Formula & Space group & Method & Result \\
\hline
Hg2GeO4 & Fddd, #70 & r2SCAN+rVV10 & modulus of rigidity 23 GPa; Young's modulus 62 GPa \\
Cs3CuO4 & I-42m, #121 & r2SCAN & volume per atom 24 A^3/atom \\
Zr6FeIn2 & P-62m, #189 & r2SCAN & ρ 7.08 g/cm³; signed distance to the hull of all other phases (positive above) 53 meV per atom; cohesive energy (E_coh) 5.08 eV/atom; Fermi-level density of states 0.78 per eV per atom \\
Ca4NiPt4Ag & Pmmm, #47 & r2SCAN & volume per atom 21 A^3/atom \\
K2Ti5O8N2 & C2/m & HSE06 & computed bandgap energy 3.4 eV \\
CoBeSi & I4mm, #107 & r2SCAN & net spin moment 0.0 μB/atom \\
ThNCl & P4/nmm & r2SCAN & volume per atom 20 A^3/atom \\
AgNbF6 & P4_2/mcm, #132 & r2SCAN & E_form -2.9 eV/atom \\